Computed values

Calculations on Sc2RuIr in P4/mmm with DFT (LDA) yield a volume of 15.5 Å³ per atom. Calculations on Pb4Cd2S3Se3 in C2/m (+2.25% uniaxial strain along [010], other dimensions held) with DFT (r2SCAN) yield an energy relative to the unstrained cell of 3.884 meV/atom and a uniaxial stress, positive in tension of 2.080 GPa. Calculations on BeSiB in F-43m with RPA@r2SCAN yield a formation energy of 0.42 eV per atom. With DFT (PBEsol), we obtain for Cu2MnSbS4 in I-42m a transverse speed of sound in a polycrystal of 1.266 km/s and an elastic Debye temperature of 158.7 K.